Calculated properties

According to r2SCAN meta-GGA, an O atom (bonded to 2 In and 1 Ga; 3.60 Å from the defect) at interstitial H (charge +1; as a hydroxyl; nearest metals Zn at 2.3 Å, Ga at 2.4 Å, Zn at 2.8 Å, In at 3.0 Å and Ga at 3.1 Å) in glassy InGaZnO4 (remark: not checked against measurements; a learned potential made the glass; the structure isn't a minimum in HSE06; includes a lasting rearrangement of the glass; without the cell's charged background, about 0.2 eV higher per unit of positive charge; with the core hole its sign may differ) has an initial-state O 1s core-level binding energy shift relative to the O average in the defect-free film of -0.04 eV and an initial-state O 1s core-level binding energy shift relative to the same atom in the defect-free structure of 0.12 eV.